Simulation summary

[GGA-PBEsol] P diffusion along the Σ5 (310)[001] symmetric tilt grain boundary in fcc Ir (remark: the same calculation in r2SCAN missed its lab check): Ea along [001], with any defect formation energy included = 1.77 eV, Ea along [1-30], with any defect formation energy included = 1.80 eV, activation energy in the easiest direction minus the bulk value = -0.81 eV, activation energy of the triple product sδD_gb minus that of bulk diffusion (easiest direction) = -3.07 eV
[GGA-PBEsol] Mg migration in bulk Ru (remark: the same calculation in r2SCAN missed its lab check): Q (formation + migration) = 5.16 eV
[r²SCAN] O diffusion in bulk Mo (remark: this method missed its lab check; the path in the bulk is nearly flat, and its top is unsure): Q (formation + migration) = 0.02 eV
[r²SCAN] Sb migration along the Σ5 (310)[001] symmetric tilt grain boundary in fcc Rh (remark: this method missed its lab check): Ea along [1-30], with any defect formation energy included = 1.70 eV
[RPBE] P diffusion along the Σ3 (111)[1-10] symmetric tilt grain boundary in fcc Cu (remark: the same calculation in r2SCAN missed its lab check): Ea along [1-10], with any defect formation energy included = 1.28 eV, Ea along [11-2], with any defect formation energy included = 1.28 eV, activation energy in the easiest direction minus the bulk value = -0.01 eV, activation energy of the triple product sδD_gb minus that of bulk diffusion (easiest direction) = -0.03 eV